bare β-Si3N4(0001), etch step CH2F2(g) → CH2F (on 1 N) + F (on 1 Si) (CH2F2 breaking its C-F bond), 1.50 nm² cell | r²SCAN+rVV10 (remark: the surface is metastable, as it has a lower form; so low a frequency is only rough) | TS imag. freq. (lower limit): 100 1/cm
4H-carborundum, silicon divacancy, Si(k) and Si(k) sites, total magnetization 2 μ_B (q = 0) and 3 μ_B (q = -1) | DD-r²SCAN (remark: the same atoms are lower as another defect; the spin is unsure; may be a broken-symmetry spin state) | ε(-/0) − Ev: 1.86 eV | Ec − ε(-/0): 1.64 eV
gas-phase reaction NbCl4(hmds) → NbCl4 + hmds, hmds: bis(trimethylsilyl)amido | ωB97M(2)//PBE0-D3(BJ) (remark: not checked against measurements) | bond dissociation energy at 298 K (as an enthalpy): 322.8 kJ/mol
amorphous HfO2 with 6.7 OH per 100 Å² of surface, reaction O-H* + Ru(EtCp)2 → O-Ru(EtCp)* + EtCpH (Ru(EtCp)2 = bis(ethylcyclopentadienyl)ruthenium) at a full inhibitor layer of aniline (bound by aniline + OH* → C6H6N* + H2O; 4.2 per nm²), 1.19 nm² supercell | r²SCAN+rVV10 (remark: not checked against measurements; from a constrained structure, not a true saddle; one patch of a glass that a learned potential made) | transition-state energy referenced to the reactants at infinite separation: 4.66 eV | activation energy Ea referenced to the adsorbed state: 5.44 eV | ΔETS, inhibited minus uninhibited surface, each at its best site: 3.98 eV
hexagonal gallium(III) nitride, Fe at an interstitial site, charge +1, spin 3/2, about C3v symmetry, nucleus: Ga with 4 N at 1.94 to 1.95 Å, 3.83 Å from the atom with the most spin, mean of 3 alike | PBEsol on HSE06 geometries | ⁶⁹Ga quadrupolar coupling constant CQ: -3.70 MHz | N↑ − N↓ in the atom's Voronoi cell: 0.002 electrons
amorphous SiO2 slab with an areal density of 4.1 OH per nm², etch step (*O)2SiF(OH) + HF(g) + NH3(g) → (*O)SiF2(OH) + *OH + NH3(g) (HF breaking the Si-O back bond, with NH3 as the proton's relay), initial bond lengths at one Si site: Si–F 1.59 Å, Si–O 1.59, 1.61, 1.63 Å, cell area 1.45 nm² | transition-state theory on rev-vdW-DF2//r²SCAN+rVV10 (remark: r2SCAN+rVV10 missed its lab check on barriers; one patch of a glass that a learned potential made; one site of one small amorphous model; the products lie above the transition state; the reference surface relaxed to a lower form; the surface is metastable, as it has a lower form) | log10 of the unimolecular rate constant in s⁻¹ at 25 °C, adsorbed state to transition state: 2.5 | log10 of the unimolecular rate constant in s⁻¹ at 250 °C, adsorbed state to transition state: 6.7 | log10 of the unimolecular rate constant in s⁻¹ at 600 °C, adsorbed state to transition state: 9.0
Be-Sn co-doped wurtzite AlN with 8.33% Be and 8.33% Sn on the cation sites, stress-free, Al40Be4Sn4N48 SQS supercell, one configuration | LDA (remark: the same calculation in r2SCAN+rVV10 missed its lab check) | ordinary component of the high-frequency dielectric tensor, E ⊥ c: 4.76 | electronic dielectric constant along [0001]: 5.07
O atom adsorbed on Ru(0001) at a Si precoverage of 15.7 nm⁻², surface cell area 1.02 nm² | optB88-vdW//rev-vdW-DF2 (remark: the same calculation in rev-vdW-DF2 missed its lab check on clean surfaces; the layer is metastable) | formation energy relative to H2O(g) and H2(g): -0.75 eV | change in adsorption energy relative to the clean surface (positive = weaker binding): -0.07 eV